Compound, System, Functional, Remark, Result
monoclinic ZrO2, "Ni dopant on a Zr site, total magnetization (μB): 2 for q = +2, 1 for q = +1, metastable minimum for q = +2", HISS, the same atoms are lower as another defect; a lower electronic state was found; the host also self-traps holes; such values missed their lab check, vertical photoionization energy for hole emission from charge state +2 2.22 eV
individual bismuth atom adsorbed on Mo(110) bearing a (2×1) adlayer of oxygen in threefold-coordinated hollows at half-monolayer coverage, no reaction with the surface, RPBE, the same calculation in r2SCAN+rVV10 missed its lab check, "energy gain on adsorption of an isolated atom, E(slab) + E(free atom) − E(adatom/slab) 2.24 eV"
amorphous In-Ga-Zn-O (In:Ga:Zn = 5:1:6), "O atom (bonded to 2 In and 2 Zn; 2.94 Å from the defect) at interstitial H (charge -1; as H on metal; nearest metals Zn at 1.6 Å, In at 2.6 Å, Zn at 2.7 Å, Ga at 3.1 Å and Zn at 3.1 Å)", LAK on r2SCAN geometries, such values missed their lab check; a learned potential made the glass; usually not the lowest form at this charge; includes a lasting rearrangement of the glass, nuclear quadrupole coupling constant C_Q of ¹⁷O 2.64 MHz
"anatase TiO2(101), bare", "reaction SiH2Cl2 → SiH2Cl* + Cl* (dissociative adsorption), lateral cell size 1.16 nm²", rev-vdW-DF2//r2SCAN+rVV10, r2SCAN+rVV10 missed its lab check on barriers; other bonds change too, activation energy from the adsorbed state 0.28 eV; ΔETS (vs. separated reactants) -0.35 eV; ΔE‡_rev (from an intermediate) 0.95 eV; overall energy barrier (largest rise from any state to a subsequent one) 0.28 eV
clean Rh(111) single-crystal surface, "ordered monolayer of the alcohol C10H5F17O (R-OH → RO* + ½ H2, R = 1H,1H,2H,2H-perfluorodecyl), coverage 2.3 molecules nm⁻², 1 per surface cell", optB88-vdW on rev-vdW-DF2 geometries, this kind of calculation missed its lab check; such changes were mostly too negative; noisy by about 0.05 eV, ΔWF upon coating -0.05 eV
bare ZnO(10-10) in the wurtzite structure, "ordered monolayer of the alcohol C12H26O (R-OH → RO* + H*, R = dodecyl, H* on a surface anion)", r2SCAN+rVV10 on rev-vdW-DF2 geometries, "this kind of calculation missed its lab check; at one density or more, protons moved, so the layer isn't quite the equation's product", "coverage Γ of lowest E per molecule (tested at 2.98, 3.98 and 4.47) 2.98 molecules/nm²"
α-cristobalite SiO2(101) with 4.9 single silanols per nm², "band of the bend of OH bonded to Si (mixed with the Si-O stretch of OH bonded to Si; motion of the slab's own bonds; the higher in wavenumber of 2 such; one mode per cell) at the reacting site after the step O-SiMe3* + [AlMe2(OiPr)]2 → O-Al2Me3(OiPr)2* + SiMe4 (earlier: SiMe3(NMe2) binds at O-H and loses NMe2 as HNMe2), 1.6 nm² cell", r2SCAN+rVV10, not checked against measurements; the product may have lower forms, IIR per cell (E ⊥ surface) 0.0 km/mol
elementary step Si2H6* → 2 SiH3* over Ir(111) in the presence of 3.1 coadsorbed acac ligands per nm², "1.61 nm² cell, acac: acetylacetonate", harmonic transition-state theory on rev-vdW-DF2, "this method missed its lab check on clean surfaces' barriers; the layer has a lower arrangement that the search missed; the layer rearranges into a higher form than its reference, and a lower one may exist; the search may have missed a lower arrangement of the layer; the path may rise further; any barrier to entering the layer is left out; only an estimate, as no saddle converged", "log10 γ (reaction probability per gas-phase collision with the surface, no blocking by the layer, 300 °C) -6.3"
interstitial H near the Si(111)/SiO2 interface, "distance to interface 1 = 2.0 Å, in a-SiO2, CN(O) = 1 at q = +1, CN(Si) = 1 at q = -1", TASK, one site in one model; its rebonding leaves an atom further out short of a bond; the defect moves or rebonds away from this site; its depth differs with its charge; the same calculation in HSE06 missed its lab check, "Hubbard U of the defect level, U_eff, with q = 0 as the middle charge state 1.67 eV"
H3O⁺-promoted acid hydrolysis of the Si-Br bond of the halogen-etched Si model cluster Si(SiH3)3-Br in water, "A-type (associative) path, +1 explicit H2O, 1 M etchant", PBE0-D3(BJ)/SMD//B3LYP-D4, "this method missed its lab check; the change with temperature is unreliable; rough, as its top isn't a saddle; with so few waters the barrier may be far off", log10 of the Eyring rate constant per bond (s⁻¹) at 80 °C and 1 M etchant -6.6; log10 of the Eyring rate constant per bond (s⁻¹) at 160 °C and 1 M etchant -4.4
"aqueous conversion of [Ge(H2PO4)(OH)(H2O)] (trigonal pyramidal, singlet, ligand bound by 1 phosphoryl O, protonated at phosphoryl O ×2) to [Ge(H2PO4)(OH)(H2O)2] (seesaw, singlet, ligand bound by 1 phosphoryl O, protonated at phosphoryl O ×2)", "balanced by liquid water; ligand, in any protonation state: phosphate", ωB97M-V/SMD//B3LYP-D4 with no outer waters, not checked against measurements, standard Gibbs free energy change at 25 °C 15.7 kJ mol⁻¹
"alpha-AlF3 (01-12), 6-fold coordinated site", "reaction Al* + 3 F* + NH3(g) → Al vacancy + AlF3(NH3)(g) at a top Al atom (originally bonded to 6 F), A = 1.92 nm² per surface cell", ωB97M-V//r2SCAN+rVV10, not checked against measurements, net reaction energy per atom removed 3.73 eV